Simulation summary

| compound | symmetry | case | theory | remark | result |
|---|---|---|---|---|---|
| AlSc$_{2}$N$_{3}$ | P$\bar{3}$m1 | ε = +2.4% along [0001], all other strain components zero | DFT-PBEsol | - | hole mass (harmonic mean over directions) 0.446 m_e |
| λ-Fe$_{2}$W | - | - | RPBE | doubtful | density of states within about 0.4 eV of the Fermi level 1.109 states/eV per atom; spin polarisation near the Fermi level 8.71 %; largest spin moment on one atom 1.313 μB |
| TiHfCaBaO$_{6}$ | F$\bar{4}$3m | - | MACE-MPA-0+D3(BJ) (machine-learned potential) | without LO-TO splitting | highest zone-center phonon frequency 827 cm⁻¹ |
| Fe$_{3}$InO$_{6}$ | C2/m | - | PBE+U | - | lattice constant a 5.276 Å; lattice constant b 9.042 Å; lattice constant c 5.465 Å; β of the conventional cell 108.2 ° |
| MoK$_{3}$Br$_{6}$ | Fm$\bar{3}$m | constrained to the K$_{3}$MoCl$_{6}$ lattice | AM05 | - | largest spin moment on one atom 2.319 μB |
| VS$_{2}$ | - | ultrathin sheet | DFT-r2SCAN | - | density of states within about 0.2 eV of the Fermi level 0.773 states/eV per atom |
| Mg$_{4}$CdO$_{5}$ | I$\bar{4}$m2 | - | DFT-r2SCAN | - | lattice constant a 3.286 Å; lattice constant c 23.43 Å; density 3.801 g/cm³; mean distance to the nearest neighbour 1.997 Å; shortest distance from Mg to its first shell of neighbours 1.969 Å; longest distance from Mg to its first shell of neighbours 1.982 Å |
| PbSi$_{2}$CGe$_{2}$ | P3m1 | +1.6% biaxial strain parallel to (0001), zero out-of-plane strain | rVV10 | - | mean distance to the nearest neighbour 2.297 Å; shortest distance from Ge to its first shell of neighbours 2.403 Å; longest distance from Ge to its first shell of neighbours 2.516 Å |
| Al$_{4}$PAs$_{2}$Sb | Pmm2 | - | PET-OMAD-S (machine-learned potential) | - | elastic Debye temperature 357.4 K |
| TiSiC$_{2}$ | P6$_{3}$mc | - | SevenNet-0 (machine-learned potential) | - | bulk modulus 187 GPa |
| Cu6SnMoS8 | Pm | +1% biaxial strain in the (001) plane | DFT-PBEsol | - | energy relative to the unstrained cell 1.272 meV/atom; mean in-plane stress, positive in tension 1.207 GPa |
| BaCaHf2O6 (barium calcium hafnium oxide) | P4mm, #99 | - | MACE-MPA-0 (machine-learned potential) | - | bulk modulus 142 GPa |